Computed values

PBEsol gives the neutral Cu vacancy (VCu) in monoclinic CuAu2Te4 (space group C2/m, monoclinic) (calculated in a cell of 28 atoms) a DOS within ~0.4 eV of E_F of 0.510 states/eV per atom.
HSE06 gives tetragonal BaRh2GaAs (space group I4mm, tetragonal) a DOS within ~0.4 eV of E_F of 0.230 states/eV per atom.
r2SCAN gives YFeGe2 (space group R-3m) (remark: not the ground state) a DOS within ~0.4 eV of E_F of 0.516 states/eV per atom, a spin polarisation in the vicinity of the Fermi level of -44.10 % and a largest local spin magnetic moment μ_spin of 2.265 μ_B.
LDA predicts that TiAu2Ga (space group P4/mmm) has a DOS within ~0.4 eV of E_F of 0.796 states/eV per atom, a spin polarisation in the vicinity of the Fermi level of 0.02 % and a largest local spin magnetic moment μ_spin of 0.197 μ_B.
PBEsol gives cubic BaPdSi (space group P213, cubic) a DOS within ~0.4 eV of E_F of 0.344 states/eV per atom.
r²SCAN+rVV10 gives tetragonal Sc2Rh4Pt2B (space group I4/mmm, tetragonal) a DOS within ~0.4 eV of E_F of 0.613 states/eV per atom.
SCAN+rVV10 predicts that Pt substituting for Ag in Ag2Cu3Al8 (space group Cmmm) (1 in 4) has a DOS within ~0.4 eV of E_F of 0.252 states/eV per atom.
PBEsol+D3 gives trigonal MgZnAl (space group P31m, trigonal) a DOS within ~0.4 eV of E_F of 0.335 states/eV per atom.
r2SCAN gives a Cd-for-Y substitution (CdY) in AlB2-type YB2 (site fraction 1/8) a DOS within ~0.4 eV of E_F of 0.251 states/eV per atom.
PBEsol gives As substituting for Mo (site 1 of 2) in MoN (space group P63/mmc) (1 in 16) a DOS within ~0.4 eV of E_F of 0.392 states/eV per atom.
HISS+SOC gives Au substituting for Ru in Ru2B3 (space group P63/mmc) (1 in 16) a DOS within ~0.4 eV of E_F of 0.150 states/eV per atom.
HSE06 predicts that a P-for-S substitution (PS) in rhombohedral RbEuS2 (space group R-3m, rhombohedral) (site fraction 1/14) (remark: doubtful: the run may have ended in a false, metastable or unconverged electronic or spin state) has a DOS within ~0.4 eV of E_F of 0.141 states/eV per atom and a spin polarisation in the vicinity of the Fermi level of 99.21 %.
HSE06 gives a Zr-for-Nb substitution (ZrNb) (3-fold site) in hexagonal Nb3GaC2 (space group P63/mmc, hexagonal) (site fraction 1/24) a DOS within ~0.4 eV of E_F of 0.235 states/eV per atom.
BEEF-vdW predicts that a Ti-for-Ta substitution (TiTa) in tetragonal Ta4AlSi (space group I422, tetragonal) (site fraction 1/16) has a DOS within ~0.4 eV of E_F of 0.615 states/eV per atom.
HISS gives a neutral N-on-Ge antisite (NGe) in hexagonal Zr3GeN2 (space group P63/mmc, hexagonal) (calculated in a cell of 36 atoms) a DOS within ~0.4 eV of E_F of 0.303 states/eV per atom.
HSE06 predicts that a Ni-for-Zn substitution (NiZn) in tetragonal Zn2AlTe4 (space group P-42m, tetragonal) (site fraction 1/8) has a DOS within ~0.4 eV of E_F of 0.388 states/eV per atom.